DFT results

- Cr4BeCuS8 (F-43m, #216): HSE06 hybrid DFT calculated band gap 0.00 eV